crystal  space group  case  theory  largest atomic shift in the host crystal [Å]
CaTiP2O8  No. 12  neutral interstitial phosphorus (P_i), supercell of 36 atoms  HSE06  0.583
W2V2S5Se3  No. 156  neutral fluorine in an interstitial position (F_i), supercell of 36 atoms  r2SCAN+D3(BJ)  0.589
Sr2YAgSe4  No. 10  neutral interstitial selenium (Se_i), supercell of 32 atoms  r2SCAN  1.962
CoHfF6  No. 148  neutral oxygen in an interstitial position (O_i), supercell of 32 atoms  PBEsol  2.168
Ga3Al2B3P8  No. 16  neutral phosphorus-site vacancy (V_P) (next to 1 B), supercell of 32 atoms  r2SCAN  0.481
MgZnGa  No. 12  neutral gallium-site vacancy (V_Ga), supercell of 24 atoms  r2SCAN  2.110
Ba2TiNbO6  No. 225  neutral interstitial titanium (Ti_i), supercell of 40 atoms  r2SCAN  0.413
Au2Ag7InSn2  P3m1  neutral N interstitial, 48-atom cell  r2SCAN  0.194
caesium diuranate  No. 12  neutral uranium-site vacancy (V_U), supercell of 33 atoms  PBEsol  2.306
Cu3AsS4  P-43m  neutral K interstitial, 32-atom cell  PBEsol  1.488
La8AgGa2  No. 2  neutral interstitial gallium (Ga_i), supercell of 33 atoms  PBEsol  3.091
Ca2Zn3Ga4Al  No. 115  neutral interstitial calcium (Ca_i), supercell of 30 atoms  r2SCAN  1.227
HfWC  P31m  neutral W interstitial, 27-atom cell  r2SCAN  1.510
YCd2BiO6  No. 146  neutral interstitial oxygen (O_i), supercell of 30 atoms  r2SCAN  0.666
CoPbO6At  No. 149  neutral hydrogen in an interstitial position (H_i), supercell of 27 atoms  r2SCAN  0.042
Cs2Ag2ZrS3Se  No. 1  neutral oxygen in an interstitial position (O_i), supercell of 36 atoms  r2SCAN  0.553
Rb2TeO4  I4/mmm  neutral F interstitial, 35-atom cell  r2SCAN  0.083
BaOsFeO6  No. 149  neutral argon in an interstitial position (Ar_i), supercell of 27 atoms  r2SCAN  0.447
MgHgZn4Te6  Cm  neutral Cu interstitial, 36-atom cell  r2SCAN  0.197
Sc2MnPt9  No. 123  neutral hydrogen in an interstitial position (H_i), supercell of 24 atoms  r2SCAN  0.042
ScCu3Ga2  No. 194  neutral interstitial gallium (Ga_i), supercell of 36 atoms  r2SCAN  0.518
NbN  P-62m  neutral N interstitial, 36-atom cell  r2SCAN  0.093
Pd9Au2Ag  No. 123  neutral nitrogen in an interstitial position (N_i), supercell of 24 atoms  r2SCAN  0.197
SrPt3  No. 166  neutral oxygen in an interstitial position (O_i), supercell of 36 atoms  r2SCAN  0.414
Cs2AuBi  No. 63  neutral interstitial cesium (Cs_i), supercell of 32 atoms  r2SCAN  1.034
FeRh2S4  I41/amd  neutral C interstitial, 28-atom cell  r2SCAN  0.398
CuAlF6  No. 148  neutral hydrogen in an interstitial position (H_i), supercell of 32 atoms  r2SCAN  0.258
SnPt4Se10  P-3m1  neutral Pt interstitial, 45-atom cell  r2SCAN+D3(BJ)  0.426
Ca2AuGa  No. 225  neutral helium in an interstitial position (He_i), supercell of 32 atoms  r2SCAN  0.493
Sc3TiN4  Cmmm  neutral N interstitial, 32-atom cell  r2SCAN  0.651
Zn4SeTe3  No. 156  neutral interstitial zinc (Zn_i), supercell of 32 atoms  r2SCAN  0.188
Cu2In  No. 227  neutral boron in an interstitial position (B_i), supercell of 24 atoms  r2SCAN  0.569